Computed values

Calculations on BSF in P3m1 with r²SCAN+D3(BJ) yield a mass per unit volume of 2.539 g/cm³, an average nearest-neighbor distance of 1.553 Å, a cell length a of 3.066 Å, a cell length c of 4.972 Å and an average distance from the S site to its 3 nearest neighbors of 1.955 Å. Calculations on orthorhombic Zr<sub>4</sub>Pd<sub>4</sub>LiAg<sub>3</sub> in Imm2, No. 44 with PET-OMat-S (machine-learned potential) yield a θ<sub>D</sub> from elastic constants of 277.7 K. With r²SCAN, we obtain for orthorhombic Ti<sub>3</sub>N<sub>2</sub>O<sub>3</sub> in Cmcm, No. 63 a min. optical phonon freq. at Γ (imag. as negative) of 128.1 1/cm, an orientation-averaged phonon thermal conductivity at room temperature of 9.961 W/m·K and a Tr(κ<sub>L</sub>)/3 at room temperature with zero isotopic mass variance of 9.993 W/m·K. Calculations on trigonal KNaTeBr<sub>6</sub> in P312, No. 149 ([11-20] axis strained by +1%, remaining dimensions unchanged) with HSE yield a theoretical bandgap of 3.30 eV. Calculations on tetragonal AuTaF<sub>6</sub> in P4<sub>2</sub>/mcm, No. 132 with vdW-DF (remark: doubtful) yield a directionally averaged hole effective mass (harmonic mean) of 2.352 m_0. Calculations on orthorhombic SrZn<sub>2</sub>O<sub>3</sub> in Immm, No. 71 with MACE-MPA-0 (machine-learned potential) yield an atomic volume of 12.9 Å³/atom. With LDA, we obtain for orthorhombic RbPS<sub>3</sub> in Immm, No. 71 a theoretical bandgap of 1.54 eV. With LDA, we obtain for tetragonal Ir<sub>5</sub>Cu in P4/mmm, No. 123 an atomic volume of 13.4 Å³/atom. With GGA-PBEsol, we obtain for cubic V<sub>2</sub>MoFe in Fm-3m, No. 225 an electronic DOS in a window of about ±0.2 eV centered on the Fermi energy of 0.545 states/eV per atom, a G<sub>VRH</sub> of 117.0 GPa, a Young's modulus E in the Hill approximation of 303.5 GPa, a C11 of 473.7 GPa, a C12 of 135.9 GPa and a C44 of 91.23 GPa. Calculations on monoclinic Hf<sub>3</sub>ZrN<sub>4</sub>Se<sub>2</sub> in Cm, No. 8 with GGA-PBEsol yield an E<sub>f</sub> of -1.73 eV atom⁻¹. Calculations on monoclinic GeZr<sub>2</sub>O<sub>6</sub> in Cm, No. 8 with r²SCAN (remark: without LO-TO splitting) yield a highest Γ-point phonon frequency of 790 1/cm. With SevenNet-l3i5 (machine-learned potential), we obtain for tetragonal Ta<sub>3</sub>Au<sub>2</sub> in I4/mmm, No. 139 a min. optical phonon freq. at Γ (imag. as negative) of 70.99 1/cm.